Computed values

[PBEsol+D3] sphalerite-type CdTe, (110) slab, film 9.2 angstroms in thickness: ionization potential = 5.34 eV; vs expt.: ionisation energy 5.78 eV ((110) face, photothreshold)
[vdW-DF-C09] FeNi in P-6m2, (11-20) surface, 6.3 Å film: mean density of states in a window of roughly ±0.2 eV centred on EF = 1.077 states/eV per atom, degree of spin polarisation around EF = -71.03 %, maximum site-projected spin moment = 3.119 μB
[r2SCAN] monoclinic Ti2Ni2GeSi in P21/m, (010) slab, film 7.3 angstroms in thickness: surface energy = 2.54 J m-2
[PBEsol] monoclinic Ga4Al2P5As in Cm: Hill-averaged shear modulus GH = 47.70 GPa, VRH Young's modulus = 120.0 GPa, Voigt-Reuss-Hill Poisson ratio ν_VRH = 0.258, estimated Vickers hardness (empirical correlation) = 7.203 GPa